compound, symmetry, case, method, remark, result
MgCd, "Amm2, No. 38", -, PBE, -, density of states within about 0.4 eV of the Fermi level 0.275 states/eV per atom
Hf3TaNb2C6, "P-3m1, No. 164", "neutral O interstitial (O_i), 36-atom host supercell", PBE, -, density of states within about 0.4 eV of the Fermi level 0.290 states/eV per atom
MnB2, "P6/mmm, No. 191", "neutral H interstitial (H_i), 24-atom host supercell", PBEsol, -, density of states within about 0.4 eV of the Fermi level 0.308 states/eV per atom; spin polarisation near the Fermi level 5.76 %; net spin moment of the cell 0.158 μB; largest spin moment on one atom 2.029 μB
CuAu7, "Fm-3m, No. 225", "substitutional Ni impurity at the Au site (Ni_Au) (next to 12 Au), Ni doping level: 14.3%", LDA, -, density of states within about 0.4 eV of the Fermi level 0.446 states/eV per atom
Ni2TlS2, "I4/mmm, No. 139", "neutral missing Tl atom (v_Tl), 25-atom host supercell", LDA, -, density of states within about 0.4 eV of the Fermi level 0.984 states/eV per atom
HfCoSi, "Imm2, No. 44", "neutral native Co interstitial (Co_i), -0.75% biaxial strain in the (110) plane of the ordered structure, 24-atom supercell", vdW-DF-C09, doubtful, density of states within about 0.4 eV of the Fermi level 0.770 states/eV per atom
CaMg2, P63/mmc, "neutral Mg-on-Ca antisite, 36-atom cell", r2SCAN+D4, -, density of states within about 0.4 eV of the Fermi level 0.586 states/eV per atom
Rh2Sn, "Pnma, No. 62", "substitutional In impurity at the Sn site (In_Sn), In doping level: 25%", PBE, -, density of states within about 0.4 eV of the Fermi level 0.737 states/eV per atom
HfTi3Si8, "Amm2, No. 38", "substitutional In impurity at the Si site (In_Si) (next to 2 Hf, 6 Si and 4 Ti), In doping level: 12.5%", PBE, -, density of states within about 0.4 eV of the Fermi level 0.314 states/eV per atom
HfReS2Te2, "Imm2, No. 44", -, WC, -, density of states within about 0.4 eV of the Fermi level 0.473 states/eV per atom
CoAl, R-3m, "neutral Al-on-Co antisite, 32-atom cell", PBEsol, -, density of states within about 0.4 eV of the Fermi level 0.857 states/eV per atom; spin polarisation near the Fermi level -21.90 %; net spin moment of the cell 7.149 μB; largest spin moment on one atom 0.634 μB
Sn2Si3CGe4, "Imm2, No. 44", "substitutional Bi impurity at the Ge site (Bi_Ge) (site 1 of 4), Bi doping level: 12.5%", PBE, -, density of states within about 0.4 eV of the Fermi level 0.158 states/eV per atom
CrMoCN, "P-6m2, No. 187", -, PBE, -, density of states within about 0.4 eV of the Fermi level 0.408 states/eV per atom
Ir3Co5, "Fmm2, No. 42", "substitutional Au impurity at the Ir site (Au_Ir) (site 1 of 2), doped with 16.7% Au, biaxially strained by -3.6% in the (100) plane ({11-20} in parent hexagonal indices)", PBEsol, -, density of states within about 0.4 eV of the Fermi level 1.208 states/eV per atom; spin polarisation near the Fermi level -13.27 %; largest spin moment on one atom 1.625 μB
BaAlSi, "P-6m2, No. 187", "substitutional Sr impurity at the Ba site (Sr_Ba), substitution level 1/8", optB88-vdW, -, density of states within about 0.4 eV of the Fermi level 0.499 states/eV per atom
Sr4Sb4Bi3P, I4mm, -, r2SCAN, -, density of states within about 0.4 eV of the Fermi level 0.312 states/eV per atom
ThSbSe, "P4/nmm, No. 129", "neutral missing Se atom (v_Se), 24-atom host supercell", r2SCAN+SOC, -, density of states within about 0.4 eV of the Fermi level 0.519 states/eV per atom
CoNiSi4, Pmmn, -, PBEsol, -, density of states within about 0.4 eV of the Fermi level 0.188 states/eV per atom
AuCu2AsSe2S2, "Cmm2, No. 35", -, LDA, -, density of states within about 0.4 eV of the Fermi level 0.548 states/eV per atom
MgMn6SnGe5, P-6m2, -, r2SCAN, -, density of states within about 0.4 eV of the Fermi level 0.450 states/eV per atom; spin polarisation near the Fermi level -6.27 %; largest spin moment on one atom 2.671 μB; energy of mixing from MgMn6Sn6 and MgMn6Ge6 in the P6/mmm structure 26.48 meV/atom
Hf2Ge, "I4/mcm, No. 140", "neutral O interstitial (O_i), 24-atom host supercell", PBE, -, density of states within about 0.4 eV of the Fermi level 0.417 states/eV per atom
Sr3Zn4Sb4, "C2/m, No. 12", -, PBEsol, -, density of states within about 0.4 eV of the Fermi level 0.355 states/eV per atom
Pt4Ge3Si3, "P-6m2, No. 187", -, PBE, -, density of states within about 0.4 eV of the Fermi level 0.316 states/eV per atom
Ba5Si3, P4/ncc, -, r2SCAN+SOC, -, density of states within about 0.4 eV of the Fermi level 0.489 states/eV per atom
AgCu5Sn2, "Pmm2, No. 25", -, PBEsol, -, density of states within about 0.4 eV of the Fermi level 0.257 states/eV per atom
MoFeP, "Pnma, No. 62", -, LDA, -, density of states within about 0.4 eV of the Fermi level 0.811 states/eV per atom
TiPdZn2, P4/mmm, "In substituting for Zn, 25% In", PBEsol, -, density of states within about 0.4 eV of the Fermi level 0.737 states/eV per atom
TiWCN, "P3m1, No. 156", -, PBEsol, -, density of states within about 0.4 eV of the Fermi level 0.409 states/eV per atom; spin polarisation near the Fermi level -4.06 %; largest spin moment on one atom 0.347 μB
InBP2, "R3m, No. 160", "neutral P-on-B antisite defect (P_B), 28-atom host supercell", r2SCAN+D3(BJ), -, density of states within about 0.4 eV of the Fermi level 0.098 states/eV per atom
TiNbAlC, "P-6m2, No. 187", "substitutional Sn impurity at the Al site (Sn_Al) (next to 6 Al and 6 Ti), Sn doping level: 12.5%", PBEsol, -, density of states within about 0.4 eV of the Fermi level 0.351 states/eV per atom
Ag, R-3m, -, LDA, -, density of states within about 0.4 eV of the Fermi level 0.277 states/eV per atom
Co2NiSi6, P-3m1, -, r2SCAN, -, density of states within about 0.4 eV of the Fermi level 0.235 states/eV per atom